Computed values

Formula; Symmetry; System; lab value; Method; Remark; Result
MoRu5CoAl5; I-4m2; -; -; HSE06; -; calculated band gap 0.0 eV
Mg2TlAl2; P2/m; -; -; LDA; doubtful; density of states within about 0.2 eV of the Fermi level 0.346 states/eV per atom
IrSnTe; P21/c; -; -; HSE06; -; calculated band gap 0.9 eV
NaBaP; F-43m; -; -; BLYP; -; formation energy -1.0 eV per atom
Au2Zn2F7; C2/m; -; -; PBEsol; -; lowest optical phonon at the zone centre (negative if imaginary) -35.12 cm⁻¹
InGa6Sb5As2; R3m; -; -; r2SCAN; -; volume 28 Å³ per atom
C14H24N2NiO15P4; C2/c; -1% (001) biaxial strain; -; r2SCAN; -; magnetic moment 0.0 μB per atom
wurtzite CdSe; P63mc; +2.25% shear strain between [11-20] and [0001]; CdSe (P63mc): band gap = 1.75 eV (n-type); r2SCAN; -; calculated band gap 1.1 eV
TiPdGe; F-43m; -; -; SCAN; doubtful: it includes the strain energy of another functional's geometry; energy relative to the Pnma structure 27.23 meV/atom
Cu2BrI; -; atomically thin sheet; -; HSEsol; -; calculated smallest direct gap 2.896 eV
tetragonal KNbO3; -; -1% (110) biaxial strain; -; GLLB-SC; doubtful; hole mass (harmonic mean over directions) 1.765 m_e
Hf2FePtSb2; I-42d; -; -; MACE-MPA-0 (machine-learned potential); -; formation energy -0.7 eV per atom